DFT results

formula, symmetry, method, "birefringence at 589 nm, if that lies below the direct gap", "refractive index at 589 nm, if that lies below the direct gap"
Ag2 Al12 O24 Sr7, R3m, "r²SCAN with independent particles and HSE06's gap, at 589 nm", 0.080, 1.91
delafossite CuAlO₂, R3̄m, "r²SCAN with independent particles and HSE06's gap, at 589 nm", 0.367, 2.24
K2 S2, P6̄2m, "r²SCAN+rVV10 with independent particles and HSE06's gap, at 589 nm", 0.290, 1.84
Hg1 O3 Te1, Pnma, "r²SCAN with independent particles and HSE06's gap, at 589 nm", 0.051, 2.23